DFT results

compound & space group & case & method & remark & result \\
\hline
Zn3CdS2SeTe & Cm & - & GGA-PBEsol & - & formation energy per atom -0.58 eV atom⁻¹ \\
In$_{5}$Ga$_{3}$Se$_{5}$S$_{3}$ & P1 & neutral Se-on-In antisite defect (site 5 of 5), 32-atom host supercell & MS2 & - & net spin magnetic moment per cell 1 μB; largest atomic spin magnetic moment 0.358 μB \\
Ni3In2Sb2 & C2/m & - & WC & doubtful: it includes the strain energy of another functional's geometry & formation energy per atom -0.13 eV atom⁻¹ \\
ScCu$_{2}$AlO$_{4}$ & C2/m & - & GGA-PBEsol & - & B$_{0}$ 161 GPa \\
Ta$_{6}$C$_{5}$Si & C2/m & - & GGA-PBE & without LO-TO splitting & maximum zone-center phonon frequency (no LO-TO splitting) 623 1/cm \\
(100)-oriented CoNiSi$_{2}$ surface & Pmn2$_{1}$ & 6.3 Å thick & LDA & - & theoretical energy gap 0.00 eV \\
Ge$_{2}$Si$_{3}$C$_{3}$Sn$_{2}$ & P3m1 & P incorporated on the Sn sublattice (3-fold site), substituted fraction x = 1/6 & r²SCAN & - & substitutional energy 1.17 eV \\
ZrSnSe$_{4}$ & P$\bar{3}$m1 & neutral vacant Se site (site 1 of 4), 36-atom supercell, elemental reference states & PET-OMat-S+D3(BJ) (machine-learned potential) & - & formation enthalpy 1.36 eV \\
TaMoS4 & Pmmn & sheet, 2 layers & GGA-PBE & - & electron work function 5.96 eV \\
(11$\bar{2}$0)-oriented PtCdAl$_{4}$ surface & R$\bar{3}$m & 4.3 Å thick & PET-OMat-S (machine-learned potential) & - & surface formation energy 0.93 J m-2 \\
Ga2SeS & P-3m1 & sheet, 4 layers & PBE+D3 & - & theoretical energy gap 1.49 eV \\
BiSb$_{3}$Se$_{2}$Te$_{4}$ & Cm & ultrathin sheet, number of layers: 2 & r2SCAN+D3(BJ) & doubtful & electron affinity χ 4.35 eV \\
CuBiSCl2 & Cmcm & (100) surface, 4.0 Å film & GGA-PBE & - & electron affinity χ 4.45 eV \\
(100)-oriented tetragonal MgH$_{2}$ surface & - & 9.0 Å thick & r2SCAN+D3(BJ) & - & theoretical direct gap E$_{g}$,dir 4.303 eV \\
(0001)-oriented corundum-type Ga$_{2}$O$_{3}$ surface & - & 4.5 Å thick & revPBE & - & valence band maximum below the vacuum level 6.01 eV \\
Zn$_{3}$CdTeSe$_{2}$S & Cm & - & GGA-PBEsol & - & V/N 24.3 Å³/atom \\
LaCuSbO & P4/nmm & - & GGA-PBE & - & lattice parameter a 4.088 angstrom; lattice parameter c 9.988 angstrom \\
Li2ZrTeO6 & R3 & neutral O vacancy (3-fold site), 40-atom cell & GGA-PBE & - & mean outward NN displacement Δr around the defect 0.115 angstrom; maximum host-atom displacement 0.959 angstrom \\
Cd4HgS5 & R3m & (11-20) surface, 8.4 Å film & PET-OMat-S+D3(BJ) (machine-learned potential) & - & surface formation energy 0.50 J m-2 \\
(001)-oriented cubic Na$_{3}$PS$_{4}$ surface & - & 13.8 Å thick & GGA-PBEsol & - & electron affinity χ 3.40 eV \\
KNa4Cl5 & C2/m & neutral O interstitial, 30-atom cell, from the pure elements & MACE-MPA-0 (machine-learned potential) & - & formation enthalpy 0.91 eV \\
(11$\bar{2}$0)-oriented MgSiN$_{2}$ surface & P3m1 & 4.7 Å thick & GGA-PBE & - & electron affinity χ 3.62 eV \\
Nb3Mo3C5N & P31m & Bi substituting for Nb, 16.7% Bi & r²SCAN & - & near-Fermi-level density of states (DOS, window half-width ≈ 0.4 eV) 0.451 states/eV per atom \\
GeZrO4 & P4/nbm & - & vdW-DF-C09 & doubtful: it includes the strain energy of another functional's geometry & formation energy per atom -2.76 eV atom⁻¹ \\